formula & system & functional & remark & C_Q(¹⁷O) [MHz] \\
\hline
amorphous form of InGaZnO4 & O atom (bonded to 1 In, 1 Ga and 2 Zn at 1.98 to 2.28 Å), pristine, quenched model 2 & LAK on r²SCAN geometries & such values missed their lab check; a learned potential made the glass & -2.61 \\